crystal & case & theory & remark & quadrupole coupling C_Q of ⁶⁷Zn [MHz] \\
\hline
non-crystalline InGaZnO$_{4}$ & Zn atom (bonded to 4 O; 3.62 Å from the defect) at interstitial H (charge -1; as H on metal; nearest metals Zn at 1.6 Å, Ga at 1.8 Å, Ga at 2.7 Å, In at 3.1 Å and Ga at 3.3 Å) & LAK on r2SCAN geometries & such values missed their lab check; a learned potential made the glass; usually not the lowest form at this charge & 27.9 \\